cesium rubidium silver iodide CsRbAg4I6 in Amm2, -2.4% uniaxial strain along [010]
functional: DFT (PBEsol)
reciprocal of the direction-averaged inverse hole effective mass: 0.645 m_e
strain-induced change in total energy: 0.741 meV per atom
uniaxial stress σ (positive in tension): -0.255 GPa